When Ni₅Ir in Cmmm ((010) in-plane biaxial strain of -1.5%) is calculated with SevenNet-l3i5 (machine-learned potential) (remark: without LO-TO splitting), the highest zone-center phonon frequency is 280 cm-1.
When B2 PdLi ((111) in-plane biaxial strain of +3%) is calculated with DFT-LDA, the density of states within about 0.2 eV of the Fermi level is 0.347 states/eV per atom, the mean Fermi velocity is 7.714 10⁵ m/s, the energy relative to the unstrained cell is 11.53 meV/atom and the mean in-plane stress, positive in tension is 5.160 GPa.
When Be2Zn3Se4Te in R3m (-1% biaxial strain in the (11-20) plane) is calculated with DFT (PBEsol) (remark: without LO-TO splitting), the highest zone-center phonon frequency is 551 cm-1.
When AuPtPd₂ in P4/mmm is calculated with SevenNet-0 (machine-learned potential), the formation energy is -0.04 eV/atom.
When ZnCuMgAu in F4̄3m is calculated with PET-OMat-S (machine-learned potential), the bulk modulus is 97 GPa.
We ran HSE03 on Ge₄SSeTe₂ in R3m and found that its calculated smallest direct gap is 0.852 eV and its hole mass (harmonic mean over directions) is 0.300 m_e.
We ran r2SCAN meta-GGA on Ge₅Si in P3m1 and found that its volume is 22.3 Å³/atom.
When GaAlP₂O₈ in Cm is calculated with r2SCAN meta-GGA, the lowest optical phonon at the zone centre (negative if imaginary) is -233.4 cm⁻¹, the mean electronic relative permittivity is 2.867 and the long-wavelength refractive index (mean over directions) is 1.693.
When Pb₃GeSe₄ in R3̄m is calculated with DFT (PBEsol), the elastic constant C44 is 52.04 GPa, the Poisson's ratio (Hill average) is 0.256, the longitudinal speed of sound in a polycrystal is 3.549 km/s, the transverse speed of sound in a polycrystal is 2.033 km/s and the elastic Debye temperature is 225.3 K.
We ran TPSS on TiN in P6̄2m (remark: doubtful: it includes the strain energy of another functional's geometry) and found that its formation energy is -1.38 eV/atom. Experiment gives TiN (fcc metal lattice, Fm-3m) a formation enthalpy of -337.9 kJ/mol (298 K).
We ran DFT (PBEsol) on Ga₂ZnCuLa in I4̄m2 and found that its lowest optical phonon at the zone centre (negative if imaginary) is 50.17 cm⁻¹, its resistivity from phonons at 300 K (in the basal plane) is 18.14 μΩ cm, its resistivity from phonons at 300 K (along c) is 14.76 μΩ cm, its electron-phonon coupling constant λ is 0.408 and its electrons' mean free path at 300 K is 8.260 nm.
We ran r²SCAN+D3(BJ) on ZnSc₂O₄ in R3m and found that its static dielectric constant is 18.8.
We ran DFT (PBEsol) on MnGeN₂ in P6₃/mmc and found that its bulk modulus is 177 GPa.
When Hg2Zn3Se4Te in R3m is calculated with r2SCAN meta-GGA, the lowest optical phonon at the zone centre (negative if imaginary) is 16.89 cm⁻¹.
We ran r²SCAN-L on V₃TiC₂N₂ in I4/mmm (remark: doubtful: it includes the strain energy of another functional's geometry) and found that its formation energy is -1.02 eV/atom.
When antiperovskite SnSc₃C is calculated with DFT (PBEsol), the bulk modulus is 109 GPa.